Simulation summary

formula & symmetry & case & method & result \\
\hline
Ca2AgN & Cmcm & - & SG4 & mean atomic volume 19.8 Å³/atom \\
YScN2 & P4/mmm & 1/1 SL & hybrid DFT (HSE06) & E_f -1.92 eV/atom \\